Simulation summary

According to DFT-PBEsol, Ta4NiAl (I422) has a bulk modulus K of 206 GPa.